| crystal | system | functional | remark | WF after adsorption [eV] |
|---|---|---|---|---|
| clean (010) face of orthorhombic NiSi (Pnma, shortest axis b) | intact adsorbed MoCl5, coverage 0.89 per nm² | r2SCAN on r2SCAN+rVV10 geometries | the thin slab distorts; the surface is metastable, as it has a lower form; partly dissociated, with a bond stretched by over 18%; at best metastable, as a reacted form is lower | 5.49 |
| uncovered (0001) face of cobalt | reacted AlCl3 (split into AlCl (on Co) and 2 × Cl (on Co)), coverage 1.19 per nm² | r2SCAN on r2SCAN+rVV10 geometries | other products may be lower | 5.28 |
| uncovered (100) face of copper | adsorbed product of the step SiMe3(NMe2) → SiMe3* + NMe2*, coverage 0.99 per nm² | r2SCAN on r2SCAN+rVV10 geometries | the product may have lower forms | 3.90 |
| uncovered (111) face of iridium | intact adsorbed COS, coverage 0.98 per nm² | r2SCAN on r2SCAN+rVV10 geometries | at best metastable, as a reacted form is lower | 5.35 |
| uncovered (111) face of rhodium | intact adsorbed acetylacetone (enol), coverage 1.01 per nm² | r2SCAN on r2SCAN+rVV10 geometries | - | 4.34 |
| bare NiAl(110) | reacted WCl6 (split into Cl4W (on Al and Ni) and 2 × Cl (on Al and Ni)), coverage 1.08 per nm² | r2SCAN on r2SCAN+rVV10 geometries | other products may be lower | 4.75 |
| uncovered (110) face of molybdenum | intact adsorbed BF3, coverage 0.89 per nm² | r2SCAN on r2SCAN+rVV10 geometries | - | 4.76 |
| bare RuAl(110) | reacted InCl3 (split into ClIn (on Ru) and 2 × Cl (on Al and Ru)), coverage 1.00 per nm² | r2SCAN on r2SCAN+rVV10 geometries | other products may be lower | 4.66 |
| Ru(0001), with a full layer of H in fcc hollows | reacted 1,3-dimethylimidazol-2-ylidene (turned into C5H9N2 (with H from the slab, with no bond to the surface)), coverage 0.99 per nm² | r2SCAN on r2SCAN+rVV10 geometries | other products may be lower | 2.36 |
| pristine TiN (100) facet | intact adsorbed N2O, coverage 0.86 per nm² | r2SCAN on r2SCAN+rVV10 geometries | at best metastable, as a reacted form is lower | 3.76 |
| uncovered (111) face of aluminum | intact adsorbed Hf(NMe2)4, coverage 0.91 per nm² | r2SCAN on r2SCAN+rVV10 geometries | - | 2.87 |